Computed values

HSE06 (relaxed in HSE06) run on interstitial O in amorphous Ga-Zn oxide (Ga:Zn = 1:5), at a site where it rests at charge 0 as a peroxide ion, with O bonded to Zn at 2.03 Å, Zn at 2.04 Å, Zn at 2.06 Å, and O bonded to Zn at 1.93 Å, Zn at 2.10 Å (remark: a learned potential made the glass; not checked against measurements, and a related check on crystals missed; the RPA puts such levels lower in energy; one site in one model) finished: (0/2−) thermodynamic transition level below the conduction band edge = 0.93 eV
DD-RSH-CAM run on ZnInGaO4 [R3m], Nb on In's site finished: distance between Nb and its nearest neighbor O in the +2 charge state = 1.95 Å, distance of the Nb atom from the lattice site, charge +2 = 0.09 Å, distance between Nb and its nearest neighbor O in the +1 charge state = 2.05 Å, distance of the Nb atom from the lattice site, charge +1 = 0.03 Å
HISS run on alpha-quartz O2Si [P3_221], substitutional Sn on the Si site, net spin 0 μB at charge 0 and 1 μB at charge -1 (remark: the same atoms are lower as another defect; such values missed their lab check) finished: Franck–Condon relaxation energy in charge state 0 after a vertical transition from charge state -1 = 2.30 eV, Franck–Condon relaxation energy in charge state -1 after a vertical transition from charge state 0 = 1.76 eV
r²SCAN run on monoclinic HfO2, substitutional Sn on the Hf site neighboring H in an interstitial position, charge +1, C1 symmetry, local vibrational mode: the 2nd highest of 2, a bend or wag of H across its bond to O finished: Δω_harm (¹⁶O → ¹⁸O at an O site 0.98 Å from the defect H) = -3.1 cm-1